Q: What does harmonic transition-state theory on r2SCAN+rVV10//rev-vdW-DF2 give for the reaction Ru(PhEt)(chd)* + O* → Ru(chd)* + cyclo[C(CH2CH3)CH(O)CHCHCHCH]* on Ru(10-15) (PhEt: ethylbenzene, chd: 1,3-cyclohexadiene) (remark: the same calculation in rev-vdW-DF2 missed its lab check on barriers; a bond is so stretched that an adsorbate may be little more than its pieces; the saddle is only one stage's, and another may be higher; the barrier may be far too high, as the path may not begin at the reactant's lowest pose; the path may not begin at the reactant's pose; DFT didn't follow the whole path)?
A: The log10(k_f/s⁻¹) at 200 °C, per site at unit coverages is -18.1, the log10(k_f/s⁻¹) at 300 °C, per site at unit coverages is -12.6 and the log10(k_f/s⁻¹) at 400 °C, per site at unit coverages is -8.8.

Task: estimate the harmonic transition-state theory on optB88-vdW//rev-vdW-DF2 result for the reaction MoCp2* + O* → Mo(Cp)* + cyclo[CH(O)CHCHCHCH]* on Mo(111) (remark: the same calculation in rev-vdW-DF2 missed its lab check on barriers; only an estimate, as no saddle converged).
Answer: log10(k_f/s⁻¹) at 200 °C, per site at unit coverages -9.4, log10(k_f/s⁻¹) at 300 °C, per site at unit coverages -5.6, log10(k_f/s⁻¹) at 400 °C, per site at unit coverages -2.8 and log10 of the reverse reaction rate per site in s⁻¹ at unit coverages and 300 °C 1.2